DFT results

compound, case, functional, remark, result
bare Ti(0001), "surface Ti atom (bonded to H and 9 Ti, and to 2 O and C of the adsorbate; 0.5 Å above the adsorbate-free surface's top heavy atom) beside reacted acetylacetone (enol) (split into C5H7O (on Ti), O (on Ti) and H (on Ti)), coverage 0.84 per nm²", RPBE ΔSCF on r²SCAN+rVV10 geometries, "its lab check passed, but had no case like this; other products may be lower", "Ti 2p3/2 BE (vs. EF, one-point calibration to experiment) 454.25 eV; ΔEB(Ti 2p3/2) relative to the substrate line 0.51 eV"
Al(111) (clean surface), "ordered monolayer of the thiol C11H24S (R-SH → RS* + ½ H2, R = undecyl)", optB88-vdW on rev-vdW-DF2 geometries, "not checked against measurements; a thicker slab binds a little more weakly; a small difference, which magnifies errors", "reaction energy ΔEr per molecule inserted into the monolayer (from 3.63 to 4.15 molecules/nm², negative if downhill) -2.3 eV; reaction energy ΔEr per molecule inserted into the monolayer (from 4.15 to 4.84 molecules/nm², negative if downhill) -2.2 eV"